[rev-vdW-DF2] trigonal Mg4BC [P3m1, trigonal] (remark: doubtful: it includes the strain energy of another functional's geometry): E_mix (ref. Mg2B and Mg2C, both P-3m1) = -156.7 meV atom⁻¹